Calculated properties

r2SCAN+rVV10 gives RbAcTe2 [R-3m] a net magnetic moment μ of 0.00 μ_B/atom.
r2SCAN predicts that LiY₂CCl₂ [P-3m1] has a volume per atom of 18.6 Å³ per atom.
r2SCAN predicts that KYS₂ [R-3m] has a ΔHf of -2.19 eV/atom.
r2SCAN predicts that CaRh2Ge2 [I4/mmm] has a ΔHf of -0.87 eV/atom.